r2SCAN shifted to the HSE06 gap gives AgCa2CuF8 (P-1, triclinic) a photon energy at which the direct absorption coefficient reaches 1 μm⁻¹ of 3.46 eV, a calculated blueshift of the absorption onset from the bandgap of 0.37 eV, a photon energy at which the direct absorption coefficient reaches 10 μm⁻¹ of 5.29 eV, a direct absorption coefficient at 589 nm of 0.00 per μm and a η_max of an ideal 0.5 μm thick solar cell (direct transitions only) of 0.9 %.
r2SCAN+rVV10 shifted to the HSE06 gap predicts that beta-oxalic acid (C2H2O4) has a photon energy at which the direct absorption coefficient reaches 1 μm⁻¹ of 5.32 eV, a calculated blueshift of the absorption onset from the bandgap of 0.33 eV, a photon energy at which the direct absorption coefficient reaches 10 μm⁻¹ of 5.61 eV, a direct absorption coefficient at 589 nm of 0.00 per μm and a η_max of an ideal 0.5 μm thick solar cell (direct transitions only) of 0.0 %.
r2SCAN+rVV10 shifted to the HSE06 gap predicts that Br6Ge2LiNa (C2/c, monoclinic) has a photon energy at which the direct absorption coefficient reaches 1 μm⁻¹ of 3.99 eV, a calculated blueshift of the absorption onset from the bandgap of 0.06 eV, a photon energy at which the direct absorption coefficient reaches 10 μm⁻¹ of 4.29 eV, a direct absorption coefficient at 589 nm of 0.00 per μm and a η_max of an ideal 0.5 μm thick solar cell (direct transitions only) of 0.0 %.
r2SCAN shifted to the HSE06 gap predicts that strontianite (CO3Sr) has a photon energy at which the direct absorption coefficient reaches 1 μm⁻¹ of 7.36 eV, a calculated blueshift of the absorption onset from the bandgap of 0.91 eV, a photon energy at which the direct absorption coefficient reaches 10 μm⁻¹ of 8.49 eV, a direct absorption coefficient at 589 nm of 0.00 per μm and a η_max of an ideal 0.5 μm thick solar cell (direct transitions only) of 0.0 %.
r2SCAN+rVV10 shifted to the HSE06 gap predicts that C17H19NO3 (P21) has a photon energy at which the direct absorption coefficient reaches 1 μm⁻¹ of 3.13 eV, a calculated blueshift of the absorption onset from the bandgap of 0.02 eV, a photon energy at which the direct absorption coefficient reaches 10 μm⁻¹ of 3.13 eV, a direct absorption coefficient at 589 nm of 0.00 per μm and a η_max of an ideal 0.5 μm thick solar cell (direct transitions only) of 1.6 %.
r2SCAN shifted to the HSE06 gap with spin–orbit coupling gives BiI3O9 (P21/c, monoclinic) a photon energy at which the direct absorption coefficient reaches 1 μm⁻¹ of 4.05 eV, a calculated blueshift of the absorption onset from the bandgap of 0.11 eV, a photon energy at which the direct absorption coefficient reaches 10 μm⁻¹ of 4.28 eV, a direct absorption coefficient at 589 nm of 0.00 per μm and a η_max of an ideal 0.5 μm thick solar cell (direct transitions only) of 0.0 %.
r2SCAN shifted to the HSE06 gap gives O8Se3Sr2 (P-1, triclinic) a photon energy at which the direct absorption coefficient reaches 1 μm⁻¹ of 5.01 eV, a calculated blueshift of the absorption onset from the bandgap of 0.07 eV, a photon energy at which the direct absorption coefficient reaches 10 μm⁻¹ of 5.07 eV, a direct absorption coefficient at 589 nm of 0.00 per μm and a η_max of an ideal 0.5 μm thick solar cell (direct transitions only) of 0.0 %.
r2SCAN shifted to the HSE06 gap predicts that ZnGeF6 (P-31c) has a photon energy at which the direct absorption coefficient reaches 1 μm⁻¹ of 7.84 eV, a calculated blueshift of the absorption onset from the bandgap of 0.65 eV, a photon energy at which the direct absorption coefficient reaches 10 μm⁻¹ of 8.33 eV, a direct absorption coefficient at 589 nm of 0.00 per μm and a η_max of an ideal 0.5 μm thick solar cell (direct transitions only) of 0.0 %.
r2SCAN shifted to the HSE06 gap gives K2MgO10Si4 (P-1, triclinic) a photon energy at which the direct absorption coefficient reaches 1 μm⁻¹ of 6.68 eV, a calculated blueshift of the absorption onset from the bandgap of 0.52 eV, a photon energy at which the direct absorption coefficient reaches 10 μm⁻¹ of 8.36 eV, a direct absorption coefficient at 589 nm of 0.00 per μm and a η_max of an ideal 0.5 μm thick solar cell (direct transitions only) of 0.0 %.
r2SCAN+rVV10 shifted to the HSE06 gap gives Al2Cl8NaTl (R-3, rhombohedral) a photon energy at which the direct absorption coefficient reaches 1 μm⁻¹ of 6.64 eV, a calculated blueshift of the absorption onset from the bandgap of 0.01 eV, a photon energy at which the direct absorption coefficient reaches 10 μm⁻¹ of 6.64 eV, a direct absorption coefficient at 589 nm of 0.00 per μm and a η_max of an ideal 0.5 μm thick solar cell (direct transitions only) of 0.0 %.
r2SCAN+rVV10 shifted to the HSE06 gap predicts that BaZnOTe (P3m1) has a photon energy at which the direct absorption coefficient reaches 1 μm⁻¹ of 2.92 eV, a calculated blueshift of the absorption onset from the bandgap of 0.02 eV, a photon energy at which the direct absorption coefficient reaches 10 μm⁻¹ of 3.54 eV, a direct absorption coefficient at 589 nm of 0.00 per μm and a η_max of an ideal 0.5 μm thick solar cell (direct transitions only) of 5.5 %.
r2SCAN+U shifted to the HSE06 gap gives Br6KTl2U (R3, rhombohedral) a photon energy at which the direct absorption coefficient reaches 1 μm⁻¹ of 3.08 eV, a calculated blueshift of the absorption onset from the bandgap of 0.04 eV, a photon energy at which the direct absorption coefficient reaches 10 μm⁻¹ of 3.50 eV, a direct absorption coefficient at 589 nm of 0.00 per μm and a η_max of an ideal 0.5 μm thick solar cell (direct transitions only) of 3.5 %.